compound; space group; method; remark; CdHgZn2Se4–CdHgMg2Se4 mixing energy (Pmm2 endmembers as reference) [meV per atom]
Cd2Hg2Mg3ZnSe8; Cm; DFT (r2SCAN); doubtful: it includes the strain energy of another functional's geometry; 1.568